DFT results

Crystal, Space group, Case, Functional, Remark, Result
BaCu2O2, I41/amd, +3% shear deformation between [100] and [001], DFT (r2SCAN), -, E_strain 0.860 meV/atom; shear stress τ 0.559 GPa
SSeTe4Zn6, I222, -2.4% biaxial strain parallel to (010), r2SCAN+rVV10, -, E_strain 10.28 meV/atom; half-trace of the in-plane stress tensor (compression negative) -3.041 GPa
PSi, P-3m1, -2% biaxial strain parallel to (0001), rev-vdW-DF2, -, E_strain 9.884 meV/atom; half-trace of the in-plane stress tensor (compression negative) -3.934 GPa
InPS3Se, P1, "+3% uniaxial strain along [001], other dimensions held", PET-OMAD-S+D3(BJ) (machine-learned potential), -, E_strain 3.256 meV/atom; applied uniaxial stress (σ > 0 for tension) 1.439 GPa
ClCs5F4, C2/m, +3.38% shear deformation between [100] and [010], PET-MAD-S 1.6 (machine-learned potential), -, E_strain 1.709 meV/atom; shear stress τ 0.532 GPa
MgCd2S2Te, P3m1, "+4.5% biaxial strain in the (0001) plane, other dimensions held", SevenNet-l3i5 (machine-learned potential), -, E_strain 33.08 meV/atom; half-trace of the in-plane stress tensor (compression negative) 3.774 GPa
BN, P-6m2, +1.5% strain applied along the [0001] axis, SCAN+rVV10, -, E_strain -0.246 meV/atom; applied uniaxial stress (σ > 0 for tension) 0.474 GPa
BaSrF2, R-3m, +1.5% biaxial strain in the (0001) plane, HSE12s, -, E_strain 2.686 meV/atom; half-trace of the in-plane stress tensor (compression negative) 1.002 GPa
rock-salt PbSe, Fm-3m, +3.6% shear strain between [001] and [110], DFT (r2SCAN), -, E_strain 2.178 meV/atom; shear stress τ 0.658 GPa
O4SiSn, I-4, "ε = -3.6% along [100], all other strain components zero", DFT-PBEsol, -, E_strain 3.603 meV/atom; applied uniaxial stress (σ > 0 for tension) -1.615 GPa
CeFeGe3, I4mm, +2% strain applied along the [001] axis, DFT (LDA), -, E_strain 2.626 meV/atom; applied uniaxial stress (σ > 0 for tension) 2.945 GPa
PdPt5, Cmmm, +1.5% shear deformation between [001] and [100], EAM (force field), -, E_strain 0.853 meV/atom; shear stress τ 1.208 GPa
cuprite (Cu2O), -, +1.5% biaxial strain parallel to (111), DFT-PBEsol, -, E_strain 0.557 meV/atom; half-trace of the in-plane stress tensor (compression negative) 0.532 GPa
RaSe3Sr2, P-3m1, "ε_biax = +2% in the (11-20) plane, all other strains zero", PET-MAD-S 1.6 (machine-learned potential), -, E_strain 7.636 meV/atom; half-trace of the in-plane stress tensor (compression negative) 1.727 GPa
Mg3ZnSe4, Amm2, -1% biaxial strain in the (010) plane, optPBE-vdW, -, E_strain 1.265 meV/atom; half-trace of the in-plane stress tensor (compression negative) -0.721 GPa
Hf3PtSe8, P-3m1, "ε_biax = +1.6% in the (0001) plane, all other strains zero", r2SCAN+D3(BJ), -, E_strain 6.158 meV/atom; half-trace of the in-plane stress tensor (compression negative) 2.462 GPa
FrGaO2, I-42d, -1.2% biaxial strain parallel to (001), r2SCAN+D3(BJ)-ATM, -, E_strain 1.532 meV/atom; half-trace of the in-plane stress tensor (compression negative) -1.093 GPa
MgZnHfTiN4, P2/m, "+2.4% biaxial strain in the (001) plane, other dimensions held", DFT (r2SCAN), -, E_strain 18.68 meV/atom; half-trace of the in-plane stress tensor (compression negative) 11.27 GPa
tetragonal SiS2, I-42d, -1.6% biaxial strain in the (100) plane, DFT (r2SCAN), -, E_strain 3.208 meV/atom; half-trace of the in-plane stress tensor (compression negative) -1.397 GPa
monoclinic AlNbO4, C2/m, -2% biaxial strain in the (001) plane, DFT-PBEsol, -, E_strain 11.86 meV/atom; half-trace of the in-plane stress tensor (compression negative) -8.300 GPa
Cs4P2Zn, R-3m, +0.8% biaxial strain parallel to (0001), DFT (r2SCAN), -, E_strain 0.542 meV/atom; half-trace of the in-plane stress tensor (compression negative) 0.249 GPa
Ag2CuSiTe4, I-42m, +3% uniaxial strain along [001], PET-OMAD-S (machine-learned potential), -, E_strain 2.602 meV/atom; applied uniaxial stress (σ > 0 for tension) 1.029 GPa
As4CaMg5, P-3m1, "ε_biax = -4.5% in the (10-10) plane, all other strains zero", DFT (r2SCAN), -, E_strain 40.97 meV/atom; half-trace of the in-plane stress tensor (compression negative) -7.256 GPa
Co2CuTi3, P4/mmm, -1.5% biaxial strain parallel to (001), EAM (force field), -, E_strain 0.100 meV/atom; half-trace of the in-plane stress tensor (compression negative) -0.108 GPa
In3Al2P2Sb3, R3m, +1.5% uniaxial strain along [1-100], DFT-PBEsol, -, E_strain 1.244 meV/atom; applied uniaxial stress (σ > 0 for tension) 0.954 GPa
AlHPRb, P63mc, "ε_biax = +3% in the (0001) plane, all other strains zero", rev-vdW-DF2, -, E_strain 13.59 meV/atom; half-trace of the in-plane stress tensor (compression negative) 3.113 GPa
Al2CO, P-4m2, +2% biaxial strain parallel to (001), DFT-PBEsol, -, E_strain 5.682 meV/atom; half-trace of the in-plane stress tensor (compression negative) 4.119 GPa
AgIn2PSe2, I-4m2, -0.5% biaxial strain parallel to (001), optPBE-vdW, -, E_strain 0.239 meV/atom; half-trace of the in-plane stress tensor (compression negative) -0.263 GPa
CsH2K4RbTe2, I4/mmm, -3% strain applied along the [110] axis, DFT-PBEsol, -, E_strain 2.713 meV/atom; applied uniaxial stress (σ > 0 for tension) -0.913 GPa
Sn2GeSi, R3m, "+3% biaxial strain in the (0001) plane, other dimensions held", DFT (r2SCAN), -, E_strain 20.88 meV/atom; half-trace of the in-plane stress tensor (compression negative) 3.858 GPa
face-centered cubic Au, -, +1.5% biaxial strain parallel to (111), N12, doubtful, E_strain 1.914 meV/atom
Cd4SeTe5Zn2, P3m1, +3% biaxial strain parallel to (0001), CHGNet 0.3.0 (machine-learned potential), -, E_strain 4.131 meV/atom; half-trace of the in-plane stress tensor (compression negative) 0.709 GPa